DFT results

## Dy₃Hg₂TlSn₂ [Cmcm, #63]
a learned potential, quasi-harmonic to first order, on a structure that the potential relaxed and DFT didn't results
thermal expansion along c at 300 K by a learned potential: 12.0 10⁻⁶/K

## LaZrP₂ [R3̄m, #166]
a learned potential, quasi-harmonic to first order, on a structure that the potential relaxed and DFT didn't results
thermal expansion along c at 300 K by a learned potential: 5.0 10⁻⁶/K